DFT results

PBEsol+D3(BJ) gives ordered Zn₀.₂₅Cd₀.₇₅S (P4̄3m) a Hill shear modulus of 17.10 GPa, a Young's modulus E in the Hill approximation of 47.35 GPa, a mixing enthalpy with respect to F4̄3m ZnS and F4̄3m CdS of 8.848 meV atom⁻¹, a Poisson's ratio (Voigt–Reuss–Hill average) of 0.385, a polycrystalline longitudinal elastic wave velocity v_l of 4.348 km s⁻¹ and a shear sound speed (polycrystalline) of 1.883 km s⁻¹.